Calculated properties

Crystal  Symmetry  System  Theory  Remark  Result  experiment
rhombohedral B₂SbAs  R3m  neutral B vacancy defect (next to 1 As and 3 Sb), 32-atom supercell  r²SCAN  doubtful  net spin moment of the cell 0.259 μB; largest spin moment on one atom 0.059 μB  -
trigonal InAlP₂  P3m1  Hg substitutional on Al, 1/9 substitution  r²SCAN  -  calculated gap between filled and empty levels 0.000 eV  -
trigonal LiCrPBr(112̄0) slab  P3m1  d_slab = 7.0 Å  PBE  doubtful: it includes the strain energy of another functional's geometry  surface energy 0.49 J/m²  -
CaCO  -  film, in (100) orientation,, approx. thickness 9 Å, Ge instead of the outermost C  PBEsol  -  work function 4.04 eV  -
PtGa  -  film, in (110) orientation,, thickness ≈ 10 Å  r²SCAN+SOC  -  work function 4.79 eV  -
1T-SnSe₂  -  atomically thin sheet, N = 2 layers  r²SCAN+rVV10  -  electron affinity 5.36 eV  SnSe2 (P-3m1): electron affinity 5.18 eV (n-type)
hexagonal GaNbC₂(101̄0) slab  P6₃mc  d_slab = 5.9 Å  PBE  -  ionization potential 3.57 eV  -
cubic Te(001) slab  Pm3̄m  d_slab = 16.0 Å  LDA  -  density of states within about 0.2 eV of the Fermi level 0.632 states/eV per atom  -
monoclinic W₃MoSe₄Te₄  Pm  Ta substitutional on W (next to 4 Se, 2 Te and 2 W), 1/6 substitution  LDA  -  calculated gap between filled and empty levels 0.000 eV  -
Ni2P  P-62m  (10-10) surface, 20.1 Å film  r²SCAN  doubtful: it includes the strain energy of another functional's geometry  surface energy 1.31 J/m²  -
tetragonal YPd₂Sb₂(100) slab  P4/nmm  d_slab = 4.5 Å  r²SCAN+rVV10  -  work function 4.09 eV  -
Eu4Se3S  Pm-3m  -  MACE-MPA-0 (machine-learned potential)  -  volume 27.9 Å³ per atom  -
monoclinic MnRh₂Pd₂In  Pm  -  MACE-MPA-0 (machine-learned potential)  -  energy of formation -0.26 eV per atom  -
monoclinic GeSiO₄(001) slab  P2₁  d_slab = 14.3 Å  PBE  -  electron affinity 5.46 eV  -
HfZr2N3  I4/mmm  (110) surface, 6.8 Å film  PBEsol  -  surface energy 1.63 J/m²  -
monoclinic W₂MoSi₆(100) slab  C2/m  d_slab = 11.8 Å  LDA  -  calculated band gap 0.00 eV  -